Simulation summary

Q: What does HISS give for a Be-site vacancy in α-BeO (N↑ − N↓ equivalent to 1 μB at q = -1 and 0 μB at q = -2) (remark: from an extrapolated curve; such barriers missed their lab check, and real ones can be far lower)?
A: The ΔEb for hole capture, q = -2 (classical, from potential energy curves along the configuration coordinate) is 0.62 eV.